amorphous In-Ga oxide (In:Ga = 1:5), Ga atom (bonded to 4 O; to 5 O without the defect; 2.17 Å from the defect) at an O vacancy (charge 0; the missing O was bonded to 3 Ga; nearest metals Ga at 1.7 Å, Ga at 2.2 Å, Ga at 2.2 Å, Ga at 3.4 Å and Ga at 3.5 Å)
functional: r2SCAN
remark: such values missed their lab check; a learned potential made the glass; includes a lasting rearrangement of the glass
⁷¹Ga quadrupole coupling constant (C_Q): -18.3 MHz
η_Q: 0.58

amorphous Ga2O3, Ga atom (bonded to 4 O at 1.84 to 1.90 Å) (the lower in coupling of 2 such), no defects, quench #7
functional: HSE06 on r²SCAN geometries
remark: such values missed their lab check; a learned potential made the glass; the sign means little, as η is near 1
⁷¹Ga quadrupole coupling constant (C_Q): -15.2 MHz

amorphous Ga-Zn oxide (Ga:Zn = 5:1), Ga atom (bonded to 5 O at 1.84 to 2.06 Å), defect-free, quenched sample 5
functional: HSE06 on r²SCAN geometries
remark: such values missed their lab check; a learned potential made the glass
⁷¹Ga quadrupole coupling constant (C_Q): 10.0 MHz